Computed values

Formula; Case; Method; Remark; Fe-F distance (center to ligand) [Å]; Shortest Fe-C distance (center to ligand) [Å]; Longest Fe-C distance (center to ligand) [Å]; Smallest C-Fe-C angle [degrees]; Largest C-Fe-C angle [degrees]; Smallest C-Fe-F angle [degrees]
gaseous FeF2(CO)3⁻; doublet, anion of: tricarbonyldifluoroiron; ωB97X-D3(BJ); a ground state's spin is unsure; 1.902; 1.786; 1.881; 95; 98; 86